Calculations on HgMg₄ZnS₄Se₂ (Cm) with r2SCAN+D4 (remark: doubtful: it includes the strain energy of another functional's geometry) yield an energy of mixing ΔE_mix (reference states: HgZn₅S₄Se₂ and HgMg₅S₄Se₂, both in space group Cm) of 12.25 meV/atom.